DFT results

[r2SCAN+rVV10] amorphous As2Se3, reaction As-As + HF → As-F + H-As of one molecule with one As-As bond, at one 2.46 Å bond picked as typical, with the attacked As bonded to 2 Se and 1 As, and the leaving As to 2 Se and 1 As at angles of 88° and 105° to the bond, before the molecule comes (remark: a learned potential made the glass): partial charge of the attacked arsenic from Bader analysis = 0.35 e, AIM charge on the departing arsenic atom = 0.36 e